First-principles data

Within r2SCAN on r2SCAN+rVV10 geometries, a Pca2_1 HfO2 (111) slab in vacuum (5 cation layers) (polar axis ∥ c, double-sided H2O adsorption at 1 per 45 Å² per face) (remark: not checked against measurements) is found to have a parent bulk phase energy with the monoclinic (P21/c) bulk set to zero of 61.7 meV per cation.

Within r2SCAN+rVV10, a free-standing (112) slab of tetragonal (P42/nmc) ZrO2 with 8 cation layers (reference cell for hkl: 3.6 × 3.6 × 5.2 Å, adsorbate loading per face: 1 NH3 per 37 Å²) (remark: not checked against measurements) is found to have a parent bulk phase energy with the monoclinic (P21/c) bulk set to zero of 60.9 meV per cation.